DFT results

| Compound | Symmetry | System | Method | Remark | Result |
|---|---|---|---|---|---|
| HfZrO4 | Pc | F on O's site next to Sr on Hf's site, polar orthorhombic phase, Hf and Zr in alternate (001) planes, charge 0, spin 1/2, on the O site with 2 Hf and 1 Zr at a mean 2.11 Å, about C1 symmetry, nucleus: O with 2 Hf at 2.12 to 2.19 Å, 1 O at 2.26 Å and 1 Zr at 2.26 Å, with the most spin | r2SCAN on HSE06 geometries | this charge is never the stable one; the defect's images may have set the spin's place | ¹⁷O CQ -6.97 MHz; ∫(ρ↑ − ρ↓) dV over the atom's Voronoi cell 0.483 electrons |
| Si(110):H (1 H per top Si) | - | etch step Br2(g) → Br (held as an anion, near the surface but with no covalent bond to it) + Br (on the site's own Si and its neighbour Si), with the surface's Si-Si (the named bond) parted (the first reaction of Br2 near the Si-Si chain bond of (*Si)(*SiH)SiBr2; once the site has reacted with 1 HBr), 1.25 nm² cell | r2SCAN+rVV10 | so low a frequency is only rough | lower bound on the wavenumber of the unstable (imaginary) mode at the TS 73 cm⁻¹ |
| a-InGaZnO (In:Ga:Zn = 1:3:2) | - | In atom (bonded to 6 O; 3.84 Å from the defect) at interstitial H (charge -1; as a hydroxyl; nearest metals Zn at 2.4 Å, Zn at 2.4 Å, Zn at 2.4 Å, Ga at 2.6 Å and In at 2.7 Å) | HSE06 on r2SCAN geometries | such values missed their lab check, which had only other elements; a learned potential made the glass; metals trap two of the electrons, and in HSE06 such forms are almost never as stable as charge +1; includes a lasting rearrangement of the glass; the sign means little, as η is near 1 | C_Q (e²qQ/h) of ¹¹⁵In 200 MHz |
| 4H-SiC | - | Ge-F pair (Ge_Si–F_C), 4H polytype, charge +3, on the C site with 4 Si at 1.88 to 1.90 Å and the Si site with 4 C at 1.89 to 1.90 Å, atom: F with 3 Si at 1.86 to 2.29 Å and 1 Ge at 2.36 Å, part of the defect | HSE06 ΔSCF on r2SCAN geometries | such values missed their lab check, which had only other elements | F 1s core-level shift with respect to F_C in the +1 charge state 0.89 eV |
| interstitial Cl in amorphous In-Ga-Zn-O with an In:Ga:Zn atomic ratio of 5:1:3 | - | - | DFT-HSE06 | a learned potential made the glass; not checked against measurements; a lower hop is often missed; one hop doesn't show how mobile it is | σ over sites of the minimum single-hop migration barrier, Cl at q = -1 0.82 eV |
| Ta | Im-3m, No. 229 | random distribution of Ge on the Ta sublattice, 12.0 per 100 lattice sites, atoms at rest, averaged over directions | PBEsol + Kubo-Greenwood | - | residual resistivity ρ0 67.8 micro-ohm cm; specific residual resistivity of the defects ρ0/c 5.6 μΩ cm per % of sites |
| a-InGaZnO (In:Ga:Zn = 2:1:3) | - | O atom (bonded to 2 In, 1 Ga and 1 Zn; 3.98 Å from the defect) at interstitial H (charge -1; as a hydroxyl; nearest metals Zn at 2.2 Å, In at 2.4 Å, In at 2.6 Å, Zn at 2.7 Å and Zn at 2.8 Å) | LAK on r2SCAN geometries | such values missed their lab check; a learned potential made the glass; it may ionize in a larger cell; metals trap two of the electrons, and in HSE06 such forms are almost never as stable as charge +1 | oxygen-17 quadrupolar coupling C_Q 3.16 MHz |
| luzonite Ga3AlAs4 | - | B at an interstitial site, an ordered alloy, with the pure elements as reservoirs | rev-vdW-DF2 with HSE06 band edges | a lower state may be missing; not checked against measurements | defect formation energy E^f for a mid-gap Fermi level 3.90 eV; thermodynamically stable charge state at EF = E_VBM + Eg/2 1 e |
| hydroxylated (101) face of α-cristobalite SiO2 with 4.9 OH nm⁻² present as single silanols | - | band of the bend of OH bonded to Hf and Si (mixed with the Si-O stretch of OH bonded to Si; bend of OH bonded to Si; the higher in wavenumber of 2 such; 2 modes per cell) at the reacting site before the step Hf-O-H* + GaMe3 → Hf-O-GaMe2* + CH4 (earlier: HfCl4 binds at O-H and loses Cl as HCl, then H2O replaces the grafted group's Cl with OH, releasing HCl (three times)), 1.6 nm² cell | DFT-PBEsol | not checked against measurements | integrated IR absorption intensity per cell, polarised along the surface normal 230 km/mol |
| a regular Si-Si bond with added 2 H near the interface of SiO2 on relaxed Si0.5Ge0.5(001) | - | 0.7 Å into the Si0.5Ge0.5 from interface 2 | HISS | one site in one model; shallow levels aren't counted | stable charge state for EF from EV to EC in Si0.5Ge0.5 0.00 e |
| m-ZrO2 | - | Ta-Mg pair (Ta_Zr–Mg_Zr), charge 0, spin 1/2, about C1 symmetry, nucleus: Ta with 7 O at 1.87 to 2.29 Å, part of the defect, 4.26 Å from the atom with the most spin | DD-PBE0 on HSE06 geometries | transition-metal guests' couplings missed their lab check; this charge is never the stable one; the isotropic part lacks core polarization | axial component b of the ¹⁸¹Ta hyperfine tensor (A∥ = A_iso + 2b) -0.11 MHz |
| surface reaction CH3OH_ads → CH3O_ads + H_ads on Mo(321) with 6.3 × 10¹⁴ cm⁻² of preadsorbed Br | - | 1.11 nm² cell | harmonic transition-state theory on RPBE//rev-vdW-DF2 | any barrier to entering the layer is left out | log10(reaction probability per collision from the gas) at 300 °C, site blocking by the layer ignored -7.9 |
| clean wz-ZnO(10-10) surface | - | ordered monolayer of the carboxylic acid C12H24O3 (R-COOH → RCOO* + H*, R = 11-hydroxyundecyl, H* on a surface anion), 4.47 molecules per nm², 3 per cell | optB88-vdW on rev-vdW-DF2 geometries | this kind of calculation missed its lab check; such changes were mostly too negative | ΔΦ (vacuum level shift, no band bending) -0.88 eV |
| beta-Ga2O3 | C2/m, No. 12 | vacancy-S pair (V_Ga–S_O), charge 0, spin 1/2, on the Ga site with 4 O at a mean 1.84 Å and the O site with 3 Ga at a mean 1.87 Å, about C1 symmetry, nucleus: S with 1 O at 1.60 Å and 1 Ga at 2.30 Å, part of the defect and with the most spin | r2SCAN on HSE06 geometries | a lower, rearranged state exists; the isotropic part lacks core polarization | isotropic ³³S hyperfine constant 147 MHz; b(³³S) [A∥ = a + 2b] 58.9 MHz |
| bimolecular gas-phase exchange W(CH3)6 + SiH2Cl2 → W(CH3)5Cl + SiH2ClCH3 | - | - | r2SCAN-D4//ωB97X-D3(BJ) | not checked against measurements | enthalpy of reaction at 298 K -70.9 kJ mol⁻¹ |
| bimolecular gas-phase exchange SiBr4 + SiH3N(CH3)2 → SiBr3N(CH3)2 + SiH3Br | - | - | ωB97M-V//ωB97X-D3(BJ) | not checked against measurements | Gibbs free energy of reaction at 400 °C and 1 bar -38.0 kJ mol⁻¹ |
| amorphous In-Ga-Zn oxide (In:Ga:Zn = 2:1:2) | - | Zn atom (bonded to 4 O; 3.52 Å from the defect) at an O vacancy holding one H (charge -1; as H on metal; the missing O was bonded to 2 In and 2 Zn; nearest metals In at 2.0 Å, Zn at 2.0 Å, In at 2.1 Å, Zn at 2.3 Å and Ga at 3.4 Å) | DFT-r2SCAN | such values missed their lab check; a learned potential made the glass; it may ionize in a larger cell; metals trap two of the electrons, and in HSE06 such forms are almost never as stable as charge +1 | ⁶⁷Zn NQCC (C_Q) 22.7 MHz; asymmetry parameter η of the electric field gradient tensor 0.82 |
| dissociation of adsorbed cyclopentadienylaluminium dichloride into adsorbed AlCl2 and adsorbed cyclopentadienyl on the (110) surface of Al/Ru-terminated RuAl | - | - | rev-vdW-DF2 | this method missed its lab check | transition-state energy referenced to the vapour-phase reactant -3.00 eV |
| cubic GaSb | - | vacancy-Ga pair (V_Sb–Ga_Sb), in its lowest form at each charge | DFT-r2SCAN | one charge would lose its carrier to a band; not checked against measurements | (0/-1) charge transition level above the VBM -0.07 eV; pressure coefficient of ε(0/-1) − EV -2 meV/GPa; pressure dependence of the (0/-1) level depth below EC, d(EC − ET)/dP 144 meV/GPa |
| wurtzite AlN | P63mc | C on N's site next to Li on Al's site, charge 0, spin 1/2, about Cs symmetry, nucleus: C with 1 N at 1.55 Å and 4 Al at 1.90 to 2.27 Å, part of the defect and with the most spin | DFT-HSE06 | this charge is never the stable one | ¹³C Fermi contact term a 48.9 MHz; ¹³C anisotropic hyperfine parameter b (A∥ = a + 2b) 55.2 MHz; ∫(ρ↑ − ρ↓) dV over the atom's Voronoi cell 0.589 electrons; PAW-sphere s spin population of the atom 0.018 electrons; p-projected spin magnetization within the atom's PAW sphere 0.299 electrons |
| zinc blende InP | F-43m, No. 216 | diffusion of the Hf_In-V_In complex, path: the lowest for long-range travel, charge -2 | DFT-PBEsol | the same calculation in r2SCAN missed its lab check | migration volume (positive if pressure raises the barrier) 3.3 Å3; minimum ∂Em/∂ε_biax over orientations, (001) plane, tensile strain positive -50 meV/%; maximum ∂Em/∂ε_biax over orientations, (001) plane, tensile strain positive 47 meV/%; minimum strain derivative of the migration barrier over orientations, uniaxial stress along [110] (tensile strain positive) -29 meV/%; largest (most positive) strain coefficient of the migration energy among orientations, under uniaxial tension along [110] 42 meV/% |
| amorphous Ta2O5 with 4.7 OH groups per square nanometer | - | reaction O-H* + Ta(NtBu)(NEt2)3 → O-Ta(NtBu)(NEt2)2* + HNEt2 (first ligand exchange), 1.27 nm² cell | r2SCAN+rVV10 | one patch of a glass that a learned potential made | zero-point energy correction to the adsorption energy before reaction 0.01 eV; zero-point vibrational contribution to the energy of reaction, from isolated reactants to isolated products 0.06 eV |
| a shorted capacitor of polar (Pca21) Hf0.5Zr0.5O2 (111) between Ir(111) electrodes | - | 6 cation planes thick, ordered alloy, fcc Ir strained to fit the film, abrupt single-domain model, polarization counted from cubic fluorite, with 1 O removed for each outermost cation at its top interface, at the bottom electrode | r2SCAN+rVV10 | this method missed its lab check; includes any change in the interface's bonding | switching-induced shift of the electron injection barrier (P away from minus toward the electrode) -0.20 eV; effective screening length λ_eff -0.029 Å |
| MoO2Cl2 on clean tetragonal SrTiO3(001) with an outermost TiO2 layer | - | coverage 0.83 per nm², reacted: split into MoO2 (on O and Ti) and 2 × Cl (on Ti), 2 Mo-Cl bonds opened | rev-vdW-DF2//r2SCAN+rVV10 | not checked against measurements; the real surface's reconstruction is left out; other products may be lower | energy of reactive adsorption from the gas phase, negative for exothermic adsorption -2.93 eV |
| Cl-covered Si0.5Ge0.5(100) surface (2×1, 1 Cl on each dimer atom) | - | etch step (*Ge)(*Si)GeCl2 → the surface without it + GeCl2(g) (GeCl2 leaving; once the site has reacted with 1 HCl), at the Ge that starts bonded to Cl at 2.17, Cl at 2.18, Si at 2.41 and Ge at 2.45 Å, whose 2.41 Å bond breaks, whose 2.45 Å bond breaks, 1.22 nm² cell | RPBE//r2SCAN+rVV10 | r2SCAN+rVV10 missed its lab check on barriers; includes the strain of a crowded layer; one random arrangement of the alloy | activation energy barrier 1.13 eV; reverse activation energy from an intermediate 0.73 eV; maximum energy increase from any state to any later state along the reaction path, counting desorption 1.13 eV |
| aqueous oxidation of the Si-Si bond of SiH(NH2)2-SiH3 (a cluster model of silicon-rich nitride) by peracetic acid | - | 3 further explicit waters, etchant at 1 mol/L, multistep oxidation | B3LYP-D4/C-PCM | this method missed its lab check | Gibbs energy change at 25 °C on going from the structure at the foot of the ωB97M-V barrier to the one at its top 31.3 kJ mol⁻¹ |
| wurtzite BeO | P6_3mc, No. 186 | O-site vacancy, net spin 1 μB at charge -3 and 0 μB at charge -4, in a metastable form at charge -3 | HISS | one charge is never the lowest (negative U); the same atoms are lower as another defect; an unsure charge correction; the carrier changes its orbital on the way; one vibration describes it poorly; such barriers missed their lab check, and real ones can be far lower | classical electron-capture energy barrier from the crossing of the configuration-coordinate curves, initial charge -3 0.00 eV; Marcus barrier for electron capture in charge state -3 0.02 eV |
| InAlP2 | P-4m2, No. 115 | Sn incorporated on the Al sublattice | DD-RSH-CAM | a lower state may be missing; a charge may not be stable; this method missed its lab check | (+1/0) charge transition level above the VBM 2.15 eV; (+1/0) charge transition level below the CBM 0.23 eV; (0/-1) charge transition level above the VBM 2.27 eV; (0/-1) charge transition level below the CBM 0.11 eV |
| formation of GeCl and SiCl4 from GeCl2 and SiCl3 via gas-phase abstraction | - | - | r2SCAN-D4//ωB97X-D3(BJ) | - | enthalpy of reaction at 298 K -34.4 kJ mol⁻¹ |
| wurtzite GaN | P6_3mc, No. 186 | Rh at an interstitial site, charge +2, spin 1/2, about Cs symmetry, nucleus: Ga with 4 N at 1.92 to 1.96 Å, 3.88 Å from the atom with the most spin | PBEsol on HSE06 geometries | - | e²qQ/h for ⁶⁹Ga 11.6 MHz; ∫(ρ↑ − ρ↓) dV over the atom's Voronoi cell 0.011 electrons |
| single Zr atom adsorbed on Rh(110) | - | - | RPBE | the same calculation in r2SCAN+rVV10 missed its lab check on barriers; the adatom is metastable, as it's lower once it enters or rearranges the surface | minimum activation energy for surface diffusion by hopping 0.192 eV; hopping diffusion barrier along the second easiest direction 1.369 eV; activation energy for adatom exchange with a surface atom 0.347 eV |
| reaction of GeH(OH)3 with H2O to form Ge(OH)4 and H2 in the gas phase | - | - | ωB97X-D3(BJ) | - | r(Ge–H) of the reacting bond in the first reactant 1.53 Å; Mayer bond index for the Ge-H bond that reacts in the first reactant 0.94; q_Hirshfeld(Ge) in the first reactant 0.57 e; length of the reacting H–O bond in the second reactant 0.96 Å; second-reactant Mayer bond order for the H–O bond that undergoes reaction 1.00 |